Compound, Space group, Functional, Result, experiment
CrSi2P2Br2, Cm, r²SCAN, magnetization M 0.00 μB/atom, -
K2MgF4, I4/mmm, r2SCAN0, calculated smallest valence-to-conduction band separation at the same k-point 10.33 eV; ρ_calc 2.93 g/cm3; decomposition energy (negative if stable) -3 meV/atom, density = 2.88 g/cm³ (pycnometry)
BiCuMo2O8, I-4, r2SCAN+rVV10, volume 12.3 Å³/atom, -
Ti3TaC2N2, R-3m, r²SCAN, modulus of rigidity 209 GPa; Young's modulus 507 GPa, -